La₂Si₂O₇(001)/TiO₂(101) (P4₂/mnm) junction by r2SCAN+rVV10 with HSE06 band edges → E_v(La₂Si₂O₇) - E_v(TiO₂) -0.83 eV, E_c(La₂Si₂O₇) - E_c(TiO₂) 2.75 eV
I41/a BaAu2O4(110) on P-31m SrSb2O6(11-20) by r2SCAN+rVV10 with HSE06 band edges → E_v(BaAu₂O₄) - E_v(SrSb₂O₆) 2.02 eV, E_c(BaAu₂O₄) - E_c(SrSb₂O₆) 0.17 eV
MgAl₂C₂(0001)/SrBi₂O₄(100) junction by r2SCAN+rVV10 with HSE06 band edges → E_v(MgAl₂C₂) - E_v(SrBi₂O₄) 2.85 eV, E_c(MgAl₂C₂) - E_c(SrBi₂O₄) 1.85 eV
Cu₂ZnSiS₄(010)/rhombohedral InSe(0001) junction by r2SCAN+rVV10 with HSE06 band edges → E_v(Cu₂ZnSiS₄) - E_v(InSe) -0.11 eV, E_c(Cu₂ZnSiS₄) - E_c(InSe) 1.47 eV
MnPS₃(001)/6H SiC(0001)B junction by r2SCAN+rVV10 with HSE06 band edges → E_v(MnPS₃) - E_v(SiC) -1.65 eV, E_c(MnPS₃) - E_c(SiC) -1.58 eV
F-43m InP(110) on P-4m2 InGaAs2(112) [zincblende (110)], fit 2 by HSE (remark: not checked against measurements) → E_v(InP) - E_v(InGaAs₂) -0.45 eV, E_c(InP) - E_c(InGaAs₂) 0.35 eV
InGaP₂(001) [zincblende (100)]/CdSnP₂(100) junction, fit 4 by r2SCAN+rVV10 with dielectric-dependent hybrid r2SCAN band edges (remark: not checked against measurements) → E_v(InGaP₂) - E_v(CdSnP₂) -0.04 eV, E_c(InGaP₂) - E_c(CdSnP₂) 0.57 eV
AgAlS₂(101)/CrN(100) junction by r2SCAN+rVV10 with HSE06 band edges → E_v(AgAlS₂) - E_v(CrN) -0.67 eV, E_c(AgAlS₂) - E_c(CrN) 0.90 eV
LaCuO₂(011̄2)/BaSe₃(100) junction by r2SCAN+rVV10 with HSE06 band edges → E_v(LaCuO₂) - E_v(BaSe₃) -0.32 eV, E_c(LaCuO₂) - E_c(BaSe₃) 1.64 eV
tetragonal HfO₂(100)/cubic GeTe(110) junction by r2SCAN+rVV10 with HSE06 band edges → E_v(HfO₂) - E_v(GeTe) -3.82 eV, E_c(HfO₂) - E_c(GeTe) 2.20 eV
Bi₂Se₃(0001)/SiC(110) (F4̄3m) junction by r2SCAN+rVV10 with HSE06 band edges → E_v(Bi₂Se₃) - E_v(SiC) 0.50 eV
hexagonal MoTe₂(0001)/NaBiO₃(0001) junction by r2SCAN+rVV10 with HSE06 band edges → E_v(MoTe₂) - E_v(NaBiO₃) 2.11 eV, E_c(MoTe₂) - E_c(NaBiO₃) 0.68 eV
R-3 CrGeTe3(0001) on P-3m1 AgScSe2(10-10) by r2SCAN+rVV10 with HSE06 band edges → E_v(CrGeTe₃) - E_v(AgScSe₂) 0.63 eV
Pnma NaMgF3(001) on Cmc21 Si2N2O(110) by r2SCAN+rVV10 with HSE06 band edges → E_v(NaMgF₃) - E_v(Si₂N₂O) -3.72 eV, E_c(NaMgF₃) - E_c(Si₂N₂O) -0.77 eV
F-43m GaAs(110) on Fm-3m KBr(110) by r2SCAN+rVV10 with HSE06 band edges → E_v(GaAs) - E_v(KBr) 2.54 eV, E_c(GaAs) - E_c(KBr) -1.67 eV
P-6m2 InSe(0001) on P-3m1 CaMg2N2(0001) by r2SCAN+rVV10 with HSE06 band edges → E_v(InSe) - E_v(CaMg₂N₂) -0.78 eV, E_c(InSe) - E_c(CaMg₂N₂) -2.99 eV
Fm-3m RbI(110) on Fdd2 Ag2O3(010) by r2SCAN+rVV10 with HSE06 band edges → E_v(RbI) - E_v(Ag₂O₃) 0.32 eV, E_c(RbI) - E_c(Ag₂O₃) 3.23 eV
BaTe(100)/SiC(100) (F4̄3m) junction by r2SCAN+rVV10 with HSE06 band edges → E_v(BaTe) - E_v(SiC) -0.13 eV, E_c(BaTe) - E_c(SiC) -0.31 eV
Ge(110)/cubic CdS(110) junction by r2SCAN+rVV10 with HSE06 band edges → E_v(Ge) - E_v(CdS) 1.82 eV, E_c(Ge) - E_c(CdS) 0.38 eV [observed: the interface of Ge with CdS: valence band offset = 1.72 eV (in size, average of several experiments, no intralayer), conduction band offset = 0 eV (in size, amorphous Ge on cleaved CdS, photoemission)]
InP(110)/As₂Te₃(201) junction by r2SCAN+rVV10 with HSE06 band edges → E_v(InP) - E_v(As₂Te₃) -0.42 eV, E_c(InP) - E_c(As₂Te₃) 0.29 eV
Fdd2 Sr3As4(010) on R-3m RbSmO2(0001) by r2SCAN+rVV10 with HSE06 band edges (remark: 4f levels left out) → E_v(Sr₃As₄) - E_v(RbSmO₂) -0.45 eV, E_c(Sr₃As₄) - E_c(RbSmO₂) -4.21 eV
I-42d CuAlTe2(110) on P-4m2 AlInAs2(100) [zincblende (110)], fit 3 by r2SCAN+rVV10 with HSE06 band edges (remark: this method missed its lab check) → E_v(CuAlTe₂) - E_v(AlInAs₂) 0.07 eV, E_c(CuAlTe₂) - E_c(AlInAs₂) 0.79 eV
MgTi₂O₅(001)/AlSb(110) junction by r2SCAN+rVV10 with HSE06 band edges → E_v(MgTi₂O₅) - E_v(AlSb) -3.87 eV, E_c(MgTi₂O₅) - E_c(AlSb) -0.97 eV
CuInSe₂(103)/AgGaS₂(103) junction by r2SCAN+rVV10 with dielectric-dependent hybrid r2SCAN band edges (remark: not checked against measurements) → E_v(CuInSe₂) - E_v(AgGaS₂) 0.93 eV, E_c(CuInSe₂) - E_c(AgGaS₂) -0.94 eV
P63/mmc SrIn2P2(0001) on P-3m1 Ge2Sb2Te5(0001) by r2SCAN+rVV10 with HSE06 band edges → E_v(SrIn₂P₂) - E_v(Ge₂Sb₂Te₅) 0.00 eV, E_c(SrIn₂P₂) - E_c(Ge₂Sb₂Te₅) 0.67 eV
Gd₃GaO₆(110)/Ta₂O₅(100) junction by r2SCAN+rVV10 with HSE06 band edges (remark: 4f levels left out) → E_v(Gd₃GaO₆) - E_v(Ta₂O₅) 1.23 eV, E_c(Gd₃GaO₆) - E_c(Ta₂O₅) 1.87 eV
B(011̄2)/Ba₂OTe(001) junction by r2SCAN+rVV10 with HSE06 band edges → E_v(B) - E_v(Ba₂OTe) 1.21 eV, E_c(B) - E_c(Ba₂OTe) 0.85 eV
cubic CdSe(111)A/hexagonal MoS₂(0001) junction by r2SCAN+rVV10 with HSE06 band edges → E_v(CdSe) - E_v(MoS₂) 0.45 eV, E_c(CdSe) - E_c(MoS₂) 0.39 eV
F-43m GaP(110) on C2/c NdNbO4(010) by r2SCAN+rVV10 with HSE06 band edges (remark: 4f levels left out) → E_v(GaP) - E_v(NdNbO₄) 3.28 eV, E_c(GaP) - E_c(NdNbO₄) 0.31 eV
I-43d Sc4C3(100) on Ia-3 Ho2O3(100) by r2SCAN+rVV10 with HSE06 band edges (remark: 4f levels left out) → E_v(Sc₄C₃) - E_v(Ho₂O₃) 4.44 eV, E_c(Sc₄C₃) - E_c(Ho₂O₃) -0.13 eV
I-42d CuAlTe2(110) on F-43m GaSb(110) by HSE → E_v(CuAlTe₂) - E_v(GaSb) -0.60 eV
GaP(110)/Ge(110) junction by HSE → E_v(GaP) - E_v(Ge) -1.12 eV [observed: the interface of Ge with GaP: valence band offset = 0.8 eV (in size, (110) face, amorphous Ge on GaP(110), photoemission)]